Simulation summary

[HSE06 without dispersion (on r2SCAN+rVV10's structures)] monoclinic niobium ditelluride, scheme: MBD-FI, parts: layers: exfoliation energy per unit area from dispersion-uncorrected HSE06 = 5.9 meV/Å²
[r2SCAN] YPt2In in P6_3/mmc: average vacancy-set energy = 1.58 eV